{"formula": "FeAs", "case": "slab cut parallel to the (001) plane, thickness ≈ 9 Å", "xc": "HISS", "remark": "not the ground state", "net magnetization [μB/atom]": 1.17}
{"formula": "NiCuAl₃", "case": "slab cut parallel to the (11-20) plane, ~8 Å thick, outermost Al replaced by Co", "xc": "r2SCAN meta-GGA", "net magnetization [μB/atom]": 0.34}